Computed values

Within hybrid DFT (HSE06), the C–vacancy pair (Va_Ge–C_Ge) in diamond-cubic germanium [Fd3̄m, No. 227] (at the measured lattice, charge -2, spin 1, about Cs symmetry, nucleus: Ge with 4 Ge at 2.46 to 2.51 Å, 4.92 Å from the atom with the most spin, mean of 2 alike) (remark: the isotropic part lacks core polarization) is found to have a smallest-magnitude principal value of the ⁷³Ge hyperfine tensor of -3.30 MHz, a principal HFCC A(⁷³Ge), intermediate in magnitude of -3.48 MHz and a largest-magnitude principal value of the ⁷³Ge hyperfine tensor of -4.84 MHz.